bare W(110), reaction HfCl4 → HfCl3* + Cl* at a full inhibitor layer of butylphosphonic acid (bound by BuPO3H2 → PC4H10O3* + ½ H2; 5.4 per nm²), 1.48 nm² cell by rev-vdW-DF2//r²SCAN+rVV10 (remark: not checked against measurements; the inhibitors move aside, over an unknown barrier; the top may be a constrained point on the way into the layer) => TS energy relative to separated reactants 1.59 eV, ETS(inhibited) − ETS(uninhibited), each at its best site 4.21 eV
non-crystalline SiO2 with 4.1 surface OH groups per square nanometer, reaction [C2H2N3]* + HfCp(NMe2)3 → NMe2* + [C2H2N3]Hf(C5H5)(NMe2)2 (HfCp(NMe2)3 = (cyclopentadienyl)tris(dimethylamido)hafnium) at a full inhibitor layer of 1,2,4-triazole (bound by triazole + OH* → C2H2N3* + H2O; 3.4 per nm²), 1.45 nm² supercell by HSE06-D3(BJ)//r²SCAN+rVV10 (remark: not checked against measurements; a higher saddle may lie on the way; an unconfirmed saddle; one patch of a glass that a learned potential made; the slab has a lower form) => TS energy relative to separated reactants -0.49 eV, activation energy Ea referenced to the adsorbed state 0.41 eV